| crystal | case | functional | remark | result |
|---|---|---|---|---|
| Cl transfer to the surface (WOCl4* → WOCl3* + Cl*) on the Si-terminated (112) slab of tetragonal WSi2 with a preadsorbed H layer of 7.2 atoms nm⁻² | 1.24 nm² cell | RPBE//rev-vdW-DF2 | the layer rearranges into a higher form than its reference, and a lower one may exist; DFT didn't follow the whole path; the reactant is unbound in this method, so this means little | activation energy from the adsorbed reactant 0.47 eV |
| decomposition of surface-bound SiHCl to surface-bound SiCl and hydrogen adatom on Rh(100) | - | rev-vdW-DF2 | this method missed its lab check; the saddle is mainly another motion than the bond's breaking | activation energy from the adsorbed reactant 0.30 eV |
| elementary step CF3C(O)CHC(CF)O* → CF2C(O)CHC(CF)O* + F* on the Al/Cu-terminated θ-CuAl2(101) surface | - | rev-vdW-DF2 | this method missed its lab check | activation energy from the adsorbed reactant 0.61 eV |
| dissociation of adsorbed CH3CH2OH into adsorbed CH2CH2OH and H on CH2CHCH2-precovered Mo(110) (2.7 CH2CHCH2 per nm²) | 1.12 nm² cell | r2SCAN+rVV10//rev-vdW-DF2 | the same calculation in rev-vdW-DF2 missed its lab check on clean surfaces' barriers | activation energy from the adsorbed reactant 0.69 eV; reverse activation barrier from the separately adsorbed products 1.20 eV; transition-state energy relative to that on the clean surface, both referenced to the gas phase 0.34 eV |
| reaction Ru(EtCp)(dmpd)* → Ru(CH3C(CH)CHC(CH2)CH3)(EtCp)* + H* on Ru(10-15) precovered with 1.2 dmpd per nm² | 1.69 nm² cell, dmpd: 2,4-dimethylpentadienyl | RPBE//rev-vdW-DF2 | the reactant is unbound in this method, so this means little | activation energy from the adsorbed reactant 0.18 eV |
| bond scission in Ir(CH2CCH2)(CO)3* to give Ir(CO)3* and CH2CCH2* on Ir(111) with a pre-existing CH3C adlayer of density 6.2 nm⁻² | 1.61 nm² cell | RPBE//rev-vdW-DF2 | an adsorbed state may be short-lived | activation energy from the adsorbed reactant 0.30 eV |
| the reaction NiCp(NO)* → Ni(cyclo[CCHCHCHCH])(NO)* + H* on Al/Ni-terminated NiAl(110) precovered with 12.8 Al per nm² | 0.94 nm² cell | optB88-vdW//rev-vdW-DF2 | the same calculation in rev-vdW-DF2 missed its lab check on clean surfaces' barriers; the surface itself rearranges; the barrier may be too low, as DFT didn't follow the whole path | activation energy from the adsorbed reactant 1.74 eV; E_a,app (from the gas-phase reactant) -1.84 eV |
| Al(CH3CH(CH2)CH3)2(EtCp)_ads → Al(CH3CH(CH2)CH3)(EtCp)_ads + CH3CH(CH2)CH3_ads on the Al/Ru-terminated RuAl (110) surface | - | rev-vdW-DF2 | this method missed its lab check; an adsorbate's ring lies on the surface, and has nearly left its metal | activation energy from the adsorbed reactant 0.27 eV |
| elementary step Hf(NH)F2* → HfNF2* + H* at the Hf/N-terminated (100) surface of HfN | - | optB88-vdW//rev-vdW-DF2 | the same calculation in rev-vdW-DF2 missed its lab check; the barrier may be too low, as DFT didn't follow the whole path | activation energy from the adsorbed reactant 1.05 eV |
| elementary step SiH2Br* + * → SiHBr* + H* on Mo5Si3(110) with Si termination | - | RPBE//rev-vdW-DF2 | - | activation energy from the adsorbed reactant 0.79 eV |